DFT results

tetragonal CrIr2Pt (space group P4/mmm, #123) / r2SCAN / nearest neighbours (Cr–Ir): 2.71 Å / nearest neighbours (Ir–Pt): 2.71 Å